Crystal  Symmetry  Case  Theory  Remark  Result
BaZn5  P6/mmm  -  DFT-HSE06  -  density of states within about 0.2 eV of the Fermi level 0.434 states/eV per atom
Al4N3P  Pmm2  -  DFT-HSE06  -  bulk modulus 163 GPa
BaMgBiF  P4/nmm  -1% equibiaxial strain in (001)  DFT-PBEsol  doubtful  static permittivity 17
PdP2  C2/c  -2.4% uniaxial strain along [001], other dimensions held  MACE-MPA-0 (machine-learned potential)  -  energy relative to the unstrained cell 11.57 meV/atom; uniaxial stress, positive in tension -9.358 GPa
TiVGe  I4/mmm  +1% uniaxial strain along [100]  OFR2  -  density of states within about 0.2 eV of the Fermi level 0.551 states/eV per atom
Au3BiSe4  C2/m  -  DFT-r2SCAN  -  volume 24 Å³ per atom
Au2CdGeTe4  I-4  -  SevenNet-l3i5 (machine-learned potential)  -  energy of formation -0.2 eV per atom
In3Ga2Sb5  R3m  -  PET-OMAD-S (machine-learned potential)  -  lowest optical phonon at the zone centre (negative if imaginary) 27.74 cm⁻¹